Computed values

triclinic Hf₂Sn₂SeS₇ (P1) by MACE-MPA-0 (machine-learned potential) => volume 21.1 Å³ per atom
tetragonal TiMoFe₂ (P4/mmm) by EAM (force field) => lowest optical phonon at the zone centre (negative if imaginary) 166.0 cm⁻¹